Formula; Symmetry; Case; Functional; Remark; Result; experiment
GaLa6Sb2; P-62m, hexagonal; -; HISS; -; computed bandgap energy 0.00 eV; -
WNb4Ge3; C2/c, monoclinic; neutral Ge vacancy (next to 2 Ge and 8 Nb), 32-atom supercell; r2SCAN; doubtful: the average over energy may be far from the value at the Fermi level itself, and can even change the other way; N(E) within ~0.4 eV of E_F 0.510 states/eV per atom; -
Ni3PtGe4; Pm, monoclinic; -; r2SCAN; -; enthalpy of formation -0.31 eV atom⁻¹; -
LiIO3; P63; (10-10) surface, 9.4 Å film; PBEsol; -; surface energy γ 0.47 J/m²; -
AlFe2; I4_1/amd, tetragonal; (001) surface plane, film 16.7 angstroms in thickness; HSE06; -; "N(E) within ~0.2 eV of E_F 0.291 states/eV per atom; spin polarization around the Fermi energy -24.46 %; largest local spin magnetic moment μ_spin 2.970 μ_B"; -
NpOSe; P4/nmm, tetragonal; (100) surface plane, film 9.5 angstroms in thickness; r2SCAN; -; magnetization M 1.00 μB/atom; -
FeBa3O4; R-3c, rhombohedral; neutral O vacancy (next to 1 Fe), 32-atom supercell; r2SCAN+rVV10; -; computed E_LUMO − E_HOMO 0.557 eV; -
Ga4ZnMnO8; F-43m, cubic; -; r2SCAN0; -; largest local spin magnetic moment μ_spin 4.558 μ_B; -
MgLa6Sn; P4/mmm; -; LDA; -; N(E) within ~0.4 eV of E_F 1.297 states/eV per atom; -
MoSi2-type PdTi2; -; substitutional W impurity at the Ti site, 1 out of 18; r2SCAN; -; "unit cell dimension a 3.090 angstrom; c lattice constant 10.01 angstrom; average distance from the dopant site to its 14 nearest neighbors 2.932 angstrom; volume change per atom -0.039 %"; -
ScPt2In; P4/mmm; (110) surface, 21.9 Å film; r2SCAN; -; surface energy γ 0.91 J/m²; -
laitakarite (Bi4Se3); R-3m, rhombohedral; -; SCAN0; doubtful; "computed maximum bandgap in the neighbourhood of the Fermi energy 0.672 eV; computed E_LUMO − E_HOMO 0.672 eV"; -
Au2RhY; P4/mmm, tetragonal; substitutional Sr impurity at the Y site, 1 out of 8; r2SCAN+SOC; doubtful; energy of substitution 1.62 eV; -
V2ZrHfC3N; P2/m, monoclinic; -; HISS+SOC; doubtful: it includes the strain energy of another functional's geometry; energy of mixing ΔE_mix (reference states: Hf2V2C3N and Zr2V2C3N, both in space group R-3m) 2.031 meV per atom; -
ilmenite-type TiZnO3; -; substitutional Re impurity at the Ti site, 1 out of 8; DD-RSH-CAM; -; "computed maximum bandgap in the neighbourhood of the Fermi energy 3.948 eV; computed E_LUMO − E_HOMO 3.948 eV; net spin magnetization integrated over the cell 3 μ_B"; undoped TiZnO3 (R-3): band gap 3.06 eV
Cu2Pt9Ta; P4/mmm, tetragonal; neutral Cu vacancy, 24-atom supercell; PBEsol; -; N(E) within ~0.4 eV of E_F 0.872 states/eV per atom; -